DFT results

BaTi3O6 [P4/mmm] by vdW-DF-cx -> N(E) within ~0.2 eV of EF 0.397 states/eV per atom, DOS spin polarization near EF 59.93 %, maximum atom-resolved spin moment 1.515 μB